When Pd5Cu2Sb (No. 139) is calculated with PET-OMat-S (machine-learned potential), the enthalpy of formation is -0.27 eV atom⁻¹.
When Pt3Ni5 (No. 119) is calculated with PET-OMat-S (machine-learned potential), the enthalpy of formation is -0.08 eV atom⁻¹.